Computed values

When SiF4 adsorbed on Mo(110) is calculated with rev-vdW-DF2 (remark: this method missed its lab check on binding energies), the Gibbs adsorption energy within the harmonic approximation at 200 °C and 10 Pa is 0.85 eV, the Gibbs adsorption energy within the harmonic approximation at 300 °C and 10 Pa is 1.05 eV and the Gibbs adsorption energy within the harmonic approximation at 400 °C and 10 Pa is 1.26 eV.